Computed values

Task: estimate the r2SCAN with spin–orbit coupling result for C22H12Cl2 [P21/c].
Answer: valence spin splitting 0.00 meV, valence spin splitting coefficient α 0.00 eV Å, conduction spin splitting 0.00 meV and conduction spin splitting coefficient α 0.00 eV Å

Q: What does r2SCAN+rVV10 give for NaLiAc2Te4 [P2/m]?
A: The formation energy is -1.6 eV per atom.

Task: estimate the r2SCAN meta-GGA result for CuPSe [Pnma].
Answer: elastic constant (C11) 159 GPa, elastic constant (C12) 48.1 GPa, elastic constant (C13) 53.7 GPa, elastic constant (C22) 90.0 GPa, elastic constant (C23) 74.4 GPa and elastic constant (C33) 106 GPa

Q: What does r2SCAN meta-GGA give for Bi3Ni18AsS16 [I4/mmm]?
A: The shear modulus is 52.5 GPa, the Young's modulus is 138 GPa, the Poisson ratio is 0.32, the density is 6.73 g/cm³, the hydrostatic bulk modulus is 127 GPa and the universal anisotropy index is 0.20.
In experiments on it, the density is 6.52 g/cm³ (arsenohauchecornite, tetragonal, calculated from X-ray cell).

Q: What does r2SCAN meta-GGA give for La2Pt4AlSn3 [P-4m2]?
A: The states at Fermi level with spin-orbit coupling is 0.52 per eV per atom.

Task: estimate the r2SCAN meta-GGA result for BaRhPd2Ga4 [R-3m].
Answer: colour CIELAB (L*) 77, colour CIELAB (a*) 1, colour CIELAB (b*) 19 and colour CIELAB (C*) 19

Task: estimate the r2SCAN meta-GGA result for ScNiRhPt [Pmmm].
Answer: mean Bader basin volume (Sc) 9.2 Å³, mean Bader basin volume (Ni) 12.2 Å³, mean Bader basin volume (Rh) 17.0 Å³ and mean Bader basin volume (Pt) 19.5 Å³

Task: estimate the r2SCAN+rVV10 result for La6CoTe2 [P-62m].
Answer: largest spin moment within a sphere 0.17 μB

Q: What does r2SCAN+rVV10 give for NaTl4Br5 [Immm]?
A: The mean Bader basin volume (Na) is 10.3 Å³, the mean Bader basin volume (Tl) is 32.4 Å³ and the mean Bader basin volume (Br) is 39.6 Å³.

Q: What does r2SCAN meta-GGA give for Rb2K2Hg2O [C2/m]?
A: The electrons per atom (filled shells, Rb 4p) is 5.9, the band centre from the Fermi level (filled shells, Rb 4p) is -12.50 eV, the electrons per atom (filled shells, K 3p) is 5.9, the band centre from the Fermi level (filled shells, K 3p) is -15.49 eV, the electrons per atom (filled shells, Hg 5d) is 10 and the band centre from the Fermi level (filled shells, Hg 5d) is -7.55 eV.

Q: What does r2SCAN meta-GGA give for Th2Zn17-type Sm2Fe15Al2?
A: The nearest neighbours (Fe–Fe) is 2.47 Å, the nearest neighbours (Al–Al) is 2.59 Å and the nearest neighbours (Sm–Al) is 3.07 Å.

Task: estimate the r2SCAN meta-GGA result for Zr5Pb3As [P63/mcm].
Answer: formation energy -0.7 eV per atom